PBEsol predicts that a Ge_C center in zinc-blende SiC (charge +2, 2 unpaired electrons) (remark: rough, as its electronic state depends on the k-points) has a separation between the germanium atom and each of its 3 nearest silicon atoms of 2.22 angstrom, a radial force constant kr between Ge and each of its 3 nearest Si neighbours of 12.0 eV/Å², an interatomic distance r(Ge–Si) to the 4th closest Si atom of 2.23 angstrom and a k_stretch(Ge–Si) for the 4th nearest Si of 13.5 eV/Å².